Computed values

We ran PBEsol on rescaled r2SCAN geometries on the Cl_i defect in titanium aluminide in P4/mmm (Cl2 partial pressure of 1 bar, provided no compound precipitates) (remark: not checked against measurements; run without spin, though r2SCAN would give the crystal moments) and found that its log₁₀ solubility of Cl (Cl/host atomic ratio) at 100 °C is -26.8, its log₁₀ solubility of Cl (Cl/host atomic ratio) at 400 °C is -17.1 and its log₁₀ solubility of Cl (Cl/host atomic ratio) at 800 °C is -12.5.
When cubic SrTiO3 (Pm-3m) with Y on 12.5% of the Sr sites (2.1×10²¹ cm⁻³) (periodic array of neutral dopants, at the undoped r2SCAN lattice, no spin-orbit coupling) is calculated with HSE06 on r2SCAN geometries (remark: not checked against measurements; forms that distort the whole host were lower), the free electrons per dopant is 1.